Simulation summary

gaseous Mo(OH)⁻, quintet, anion of: hydroxomolybdenum / r2SCAN-D4//ωB97X-D3(BJ) / electronic energy of the septet relative to the quintet: 0.08 eV
ZrSi (space group Cmcm) / PBEsol + defect scattering theory (remark: not checked against measurements; this defect holds the excess only below a site fraction of about 3e-15 at 400 °C) / residual resistivity per at.% of excess Si (dilute limit, with Zr vacancy as the compensating defect): 105 μΩ cm
titanium trialuminide (space group I4/mmm, no. 139), interstitial hydrogen diffusion / r²SCAN (remark: not checked against measurements) / migration barrier for diffusion in three dimensions (without zero-point energy): 0.98 eV / migration barrier for diffusion in three dimensions (with zero-point energy): 0.97 eV
the reaction CCO* → CO* + C* on Ir(111) precovered with 3.9 CO per nm², 1.03 nm² cell / rev-vdW-DF2 / C-C distance in the transition state (breaking bond): 1.86 Å / magnitude of the transition state's imaginary frequency (rigid slab): 440 cm-1 / net Bader charge on the adsorbate in the transition state: -0.48 e / zero-point correction to the forward barrier: -0.06 eV
the gas-phase dissociative electron attachment e⁻ + SbO2Cl → SbO2⁻ + Cl / CCSD(T)//ωB97X-D3(BJ) (remark: not checked against measurements) / thermochemical threshold energy at 0 K: -0.96 eV
the gas-phase reaction SiCl4 + H2S → SiCl3(SH) + HCl / PBE0-D3(BJ) (remark: not checked against measurements; the barrier from the reactants' complex may be much higher) / activation enthalpy at 298 K (one step, from separated reactants): 137.9 kJ/mol / activation entropy at 298 K and 1 bar (one step, from separated reactants): -134 J/(mol K)
a-SiO2 (4.1 OH/nm²), surface O atom (bonded to H and Si, and to Al of the adsorbate; donating an H bond to O; 1.5 Å below the adsorbate-free surface's top heavy atom) beside the adsorbed product of the step O-H* + O-AlMe(OiPr)* → (O)2Al(OiPr)* + CH4 (earlier: AlMe2(OiPr) monomer binds at O-H and loses Me as CH4), adsorbed at an areal density of 0.69/nm² / HSE06 ΔSCF on r2SCAN+rVV10 geometries (remark: its lab check passed, but had no case like this; one small patch, and a learned potential made the glass; the surface is metastable, as it has a lower form; the product may have lower forms) / core-level O 1s binding energy (from the vacuum level of the adsorbate-free surface, calibrated to one measured line): 539.55 eV / core-level O 1s binding-energy shift (relative to the substrate's own line): 1.38 eV
trigonal yttrium oxyfluoride, arsenic in an interstitial position / r²SCAN / Bader charge of the As atom (defect charge +1): 0.59 e / Bader charge of the As atom (defect charge -1): -0.55 e
gas-phase reaction SiF2(CH3)2 → SiF2CH2 + CH4 / ωB97M-V//PBE0-D3(BJ) (remark: not checked against measurements) / reaction enthalpy at 298 K: 284.0 kJ/mol
bare NiSi(010), in the setting Pnma, whose b is the shortest axis, O atom (bonded to C) of intact adsorbed CO2, coverage 0.89 per nm² / r2SCAN+rVV10 (remark: the thin slab distorts; the surface is metastable, as it has a lower form) / bond length O-C: 1.19 Å / height above the adsorbate-free surface's top heavy atom: 2.7 Å
reduced-density amorphous InGaZnO4 (ρ = 5.53 g cm⁻³), O atom (bonded to 3 In; 2.70 Å from the defect) at an O vacancy (charge 0; the missing O was bonded to 3 In and 1 Ga; nearest metals In at 1.5 Å, Ga at 1.8 Å, In at 2.6 Å, In at 2.7 Å and Ga at 3.2 Å) / r²SCAN (remark: not checked against measurements; a learned potential made the glass; includes a lasting rearrangement of the glass; with the core hole its sign may differ) / initial-state O 1s binding-energy shift (relative to its element's mean in the defect-free film): 0.03 eV / initial-state O 1s binding-energy shift (relative to the same atom without the defect): 0.29 eV
defect complex of an oxygen vacancy and an added fluorine atom near the a-HfO2/a-In3GaZn2O8 heterointerface, 2.9 Å from interface 1 on the amorphous In3GaZn2O8 side / r²SCAN (remark: one site in one model; includes a wider rearrangement of the stack; a lower structure may be missing; not checked against measurements) / binding energy (positive if bound) relative to a free F atom (Fermi level at the VBM of amorphous In3GaZn2O8): 3.65 eV / binding energy (positive if bound) relative to a free F atom (Fermi level at mid-gap of amorphous In3GaZn2O8): 4.24 eV / binding energy (positive if bound) relative to a free F atom (Fermi level at the CBM of amorphous In3GaZn2O8): 4.83 eV
gaseous AlI3, name: aluminium triiodide / ωB97X-D3(BJ) / zero-point energy: 0.085 eV
neutral Li atom interacting with a neutral Xe atom in vacuum, lowest electronic state found, head-on collision, vs. center-of-mass energy / scalar-relativistic CCSD(T) (remark: not checked against measurements) / distance of closest approach (at 1 eV): 2.143 Å / distance of closest approach (at 3 eV): 1.822 Å / distance of closest approach (at 10 eV): 1.472 Å / distance of closest approach (at 30 eV): 1.135 Å / distance of closest approach (at 100 eV): 0.794 Å / distance of closest approach (at 300 eV): 0.555 Å
MgAlSi (space group Pnma, no. 62) / r2SCAN + SOC (remark: not checked against measurements) / ballistic conductance per area (across the (111) plane): 0.565 ×10¹⁵ S/m² / ballistic conductance per area (mean over all planes): 0.506 ×10¹⁵ S/m²
Ge–H bond cleavage in the germanium cluster model GeH(GeH3)(OH)-H by OH⁻ in aqueous solution, with 3 extra explicit water molecules and 1 M etchant, via an associative route / ωB97M-V/C-PCM//B3LYP-D4 (remark: this method missed its lab check) / Gibbs energy of the reactant complex relative to the separated reactants (25 °C): 9.7 kJ/mol / Gibbs energy of the first transition state relative to the separated reactants (Ge-O forms and H transfer, 25 °C): 34.0 kJ/mol / Gibbs energy of the first intermediate relative to the separated reactants (adduct, 25 °C): 22.6 kJ/mol / Gibbs energy of the second transition state relative to the separated reactants (Ge-H breaks, 25 °C): 100.4 kJ/mol / Gibbs energy of the second intermediate relative to the separated reactants (with the bond broken and a new group on the center, 25 °C): 84.9 kJ/mol / Gibbs energy of the third transition state relative to the separated reactants (H transfer, 25 °C): 91.7 kJ/mol
Mn solute at the (11-21)[1-100] STGB in hcp Ru, taking the place of ruthenium atoms, 1.19 solute atoms per square nanometre / PBEsol + Landauer transport (remark: the same calculation in r2SCAN missed its lab check on pure metals' clean boundaries; the functionals differ widely on the added resistance; what a magnetic solute adds depends strongly on the functional; may not be converged) / specific resistance of one spin channel alone (spin up): 0.847 fΩ m² / specific resistance of one spin channel alone (spin down): 0.872 fΩ m²
beta-silicon nitride (space group P63/m, no. 176), rhodium in an interstitial position, total spin moment of 0 μB in the -1 charge state and 1 μB in the -2 charge state / HSE (remark: one charge is never the lowest (negative U); from an extrapolated curve; such values missed their lab check) / relaxation energy (charge -2, from the geometry of charge -1): 0.99 eV / Huang Rhys factor (charge -2, from the geometry of charge -1): 22
the first intermediate in the aqueous cleavage of the Si-O bond of Si(OH)3-OB(OH)2 (a cluster model of borosilicate glass) by HF2⁻, 3 further explicit waters, etchant at 1 mol/L, associative path; at this point: adduct / ωB97M-V/SMD//B3LYP-D4 / Si-O Wiberg bond order (bond to the leaving group): 0.53 / intrinsic atomic orbital charge on the central Si: 1.92 e / intrinsic atomic orbital charge on the leaving O: -0.88 e / Si-F Wiberg bond order (new bond): 0.47
Ga:Hf0.5Zr0.5O2 in the antipolar Pbca phase, 6.25 cation% Ga, with compensating V_O on 1.56% of O sites, Hf15Zr15Ga2O63 SQS supercell, one configuration, matched to the polar phase's (111) plane at -1% biaxial strain, own lowest-energy orientation / r2SCAN+rVV10 (remark: not checked against measurements) / shortest edge of the pseudocubic cell: 4.986 Å / middle edge of the pseudocubic cell: 5.043 Å / longest edge of the pseudocubic cell: 5.205 Å
p(2×1)-O/Mo(110) (0.5 ML, threefold hollow), N atom (bonded to H and 2 C) of intact adsorbed imidazole, adsorbed at an areal density of 0.89/nm² / PBEsol ΔSCF on r2SCAN+rVV10 geometries (remark: its lab check passed, but had no case like this; at best metastable, as a reacted form is lower) / core-level N 1s binding energy (from the Fermi level, calibrated to one measured line): 401.23 eV
gas-phase dissociation ZnCl(NEt2)⁺ → ZnCl + NEt2⁺ (rearranged) / ωB97M-V//ωB97X-D3(BJ) (remark: not checked against measurements) / dissociation energy at 0 K: 0.37 eV
single iridium atom on free-standing graphene with a C monovacancy under a 4% biaxial tensile strain / HSE06+rVV10 on r2SCAN+rVV10 geometries (remark: the same calculation in r2SCAN+rVV10 missed its lab check) / binding energy (at its deepest site, against the free atom, positive if bound): 10.35 eV / energy relative to the free atom (at the transition state for passing through): -8.60 eV / energy relative to an adatom on the pristine sheet (at its deepest site): -8.80 eV / energy relative to an adatom on the pristine sheet (at the transition state for passing through): -7.06 eV
zirconium nitride (space group Fm-3m, no. 225), zinc on the nitrogen site, element-rich limits at μ_i = μ_i(pure element) or where a vacancy formation energy reaches zero, other compounds neglected / r²SCAN (remark: not checked against measurements) / solution energy (Zr-rich, Zn from bulk Zn): 3.16 eV / solution energy (N-rich, Zn from bulk Zn): 5.38 eV